Simulation summary

PET-OMAD-S (machine-learned potential) predicts that α-Ti (remark: without LO-TO splitting) has a highest zone-center phonon of 228 cm⁻¹.
PBEsol gives WGeSi (I4mm) (remark: without LO-TO splitting) a highest zone-center phonon of 369 cm⁻¹.